Simulation summary

SnPTe3 (space group P2_1/m, #11) | DFT-r2SCAN | R at 589 nm: 52.08 % | refractive index at 589 nm: 3.765 | extinction coefficient k at 589 nm: 2.954 | refractive index at 193 nm: 0.954 | extinction coefficient k at 193 nm: 1.990
CdAu2GeS4 (space group Pmn2_1, #31) | PBE0 | R at 589 nm: 19.63 % | refractive index at 589 nm: 2.591 | refractive index at 193 nm: 2.518 | extinction coefficient k at 193 nm: 1.693
magnesium iron hydride (space group Fm-3m, #225) | DFT-HSE06 | R at 589 nm: 13.24 % | refractive index at 589 nm: 2.144 | extinction coefficient k at 589 nm: 0.000 | refractive index at 193 nm: 3.020 | extinction coefficient k at 193 nm: 0.968
CdBa2SeO6 (space group Fm-3m, #225) | TASK | R at 589 nm: 12.46 % | refractive index at 589 nm: 2.078 | extinction coefficient k at 589 nm: 0.147 | refractive index at 193 nm: 2.206 | extinction coefficient k at 193 nm: 0.199